First-principles data

Within r2SCAN+U, Ni2GeO4 (#227) is found to have a ρ of 6.03 g/cm³ and an energy relative to the most stable decomposition products of -49 meV per atom. MgSnN2 (P-4m2) was studied in r2SCAN+rVV10, where its ρ equals 5.15 g/cm³, its energy relative to the most stable decomposition products equals 29 meV per atom and its cohesive energy Ec equals 4.24 eV atom⁻¹. Ca2FeMo3O12 (C2/c) was studied in r2SCAN+U, where its ρ equals 4.62 g/cm³ and its energy relative to the most stable decomposition products equals 35 meV per atom. ordered Ta0.5Nb0.5N (#194) was studied in DFT (r2SCAN), where its ρ equals 11.64 g/cm³, its energy relative to the most stable decomposition products equals 19 meV per atom, its cohesive energy Ec equals 7.33 eV atom⁻¹ and its DOS at EF equals 0.11 per eV per atom.